Calculated properties

crystal  functional  shortest distance across [Å]  interface dipole [eV]
Ti2AlN(0001)/trigonal GeO2(10-11) stack  r²SCAN+rVV10  1.96  0.65
R-3m PdCoO2(0001) on R-3 NiTiO3(0001)  r²SCAN+rVV10  2.19  0.80